First-principles data

Within ωB97X-D3(BJ), gaseous LaCl3(NMe3)⁻ (doublet, anion of: trichloro(trimethylamine)lanthanum) is found to have a shortest La-Cl distance (center to ligand) of 2.686 Å, a longest La-Cl distance (center to ligand) of 2.712 Å, a La-N distance of 2.795 Å, a smallest Cl-La-Cl angle of 105 degrees, a largest Cl-La-Cl angle of 123 degrees and a smallest Cl-La-N angle of 79 degrees. Within HSE06 on r2SCAN geometries, a Zn atom (bonded to 5 O and 1 H; to 6 O without the defect; 1.87 Å from the defect) at an O vacancy with one H 3.9 Å away (charge -1; as H on metal; the missing O was bonded to 1 Ga and 3 Zn; the metals nearest to the vacant site are Ga at 1.6 Å, Zn at 1.6 Å, Ga at 2.0 Å, Ga at 3.2 Å and Ga at 3.3 Å) in a-InGaZnO (In:Ga:Zn = 1:3:2) (remark: such values missed their lab check; a learned potential made the glass; it may ionize in a larger cell; metals trap two of the electrons, and in HSE06 such forms are almost never as stable as charge +1) is found to have a quadrupole coupling C_Q of ⁶⁷Zn of 10.4 MHz. Within PBEsol on HSE06 geometries, the complex formed by a Ta dopant on a Hf site and a F dopant on an O site in HfZrO₄ (Pc, monoclinic) (polar orthorhombic phase, Hf and Zr in alternate (001) planes, charge -1, spin 1/2, on the O site with 2 Hf and 2 Zr at a mean 2.19 Å, about C1 symmetry, nucleus: F with 2 Zr at 2.16 to 2.33 Å, 1 Hf at 2.21 Å and 1 O at 2.47 Å, part of the defect, 3.08 Å from the atom with the most spin) (remark: this charge is never the stable one; in a test radical the isotropic part was over 25% off the all-electron value) is found to have an isotropic ¹⁹F hyperfine coupling a of 15.4 MHz and an axial ¹⁹F hyperfine coupling b (A∥ = a + 2b) of 3.04 MHz. An F atom (bonded to W; one of 3 alike) of intact adsorbed WF6 on hydroxyl-covered monoclinic ZrO₂(1̄11) with a bridging OH density of 4.5 × 10¹⁴ cm⁻² (coverage 0.75 per nm²) was studied in r2SCAN ΔSCF on r2SCAN+rVV10 geometries (remark: its lab check passed, but had no case like this; a bond of the surface opens; less sure, as electrons probably drifted into a level that the hole pulls down), where its core-level F 1s binding energy (from the vacuum level of the adsorbate-free surface, calibrated to one measured line) equals 689.89 eV. Within rev-vdW-DF2, HCHO* → HCO* + H* on Ru(0001) with 0.6 p-cymene molecules per nm² preadsorbed (1.59 nm² cell, cymene: p-cymene) (remark: not checked against measurements; an adsorbed state may be short-lived) is found to have a reaction energy (each species adsorbed separately) of -0.26 eV. HCOOH* dissociation into HCO* and OH* on Mo(110) with 1.7 preadsorbed (CH₃)₃CN per nm² (1.75 nm² cell) was studied in harmonic transition-state theory on r2SCAN+rVV10//rev-vdW-DF2 (remark: the same calculation in rev-vdW-DF2 missed its lab check on clean surfaces' barriers; any barrier to entering the layer is left out), where its log10 of the reaction probability per collision from the gas (300 °C, if the layer doesn't block it) equals 0.0. Within r2SCAN-D4//ωB97X-D3(BJ), MoO₂Br₂ + H₂S → MoO(OH)(SH)Br₂ (addition, gas phase) (remark: not checked against measurements) is found to have an activation enthalpy at 298 K (from separated reactants, singlet path) of 67.1 kJ/mol. A Hf dopant on a Zn site in MgZnSe₂ (P4̄m2, tetragonal) (an ordered alloy) was studied in hybrid DFT (HSE06), where its emission width at 300 K (hole capture at charge +1) equals 0.36 eV. Within r2SCAN-D4//ωB97X-D3(BJ), the gas-phase oxidative addition Cu(hfac) + SiH2Cl2 → Cu(SiH2Cl)(hfac)Cl (hfac: hexafluoroacetylacetonate) (remark: the same calculation in ωB97M-V missed its lab check on transition metals' reaction enthalpies; a species has a lower, rearranged form; a species is a high-lying triplet, not what would really form) is found to have a reaction enthalpy at 298 K of 96.5 kJ/mol. The etch step *Ga + *SbH2 + HCl(g) → *Ga-Cl + SbH3(g) (HCl turning SbH2 into SbH3; once the site has reacted with 2 HCl) on bare GaSb(110) (1.58 nm² cell) was studied in r2SCAN+rVV10 (remark: the saddle covers only a later part of the step), where its change in the cell's outward dipole (at the transition state, from the surface before the step) equals 0.10 e Å. Within PBE0-D3(BJ)//ωB97X-D3(BJ), the gas-phase dissociative electron attachment e⁻ + GaH2(hmds) → GaH(hmds) + H⁻ (hmds: bis(trimethylsilyl)amido) (remark: not checked against measurements) is found to have a thermochemical threshold energy at 0 K of 2.65 eV. A Ge atom (bonded to 2 Si at 2.35 Å, 1 P at 2.35 Å and 1 Ge at 2.45 Å; bonded to the added P; 1.8 Å into the Si0.75Ge0.25 from the Si0.75Ge0.25/SiO2 interface at the channel's lower face) at a Si dangling bond (backed by two Ge and one Si) with P in place of the Si (charge 0; 0.5 Å into the Si0.75Ge0.25 from the Si0.75Ge0.25/SiO2 interface at the channel's lower face) in a stack of HfO₂/SiO₂ on s-Si₀.₇₅Ge₀.₂₅(001) (pseudomorphic to Si) was studied in HSE06 ΔSCF (remark: atoms' shifts narrowly missed their lab check; one small model of the interface; the alloy is an ordered stand-in), where its core-level Ge 2p binding-energy shift (relative to the same atom without the defect) equals 0.28 eV.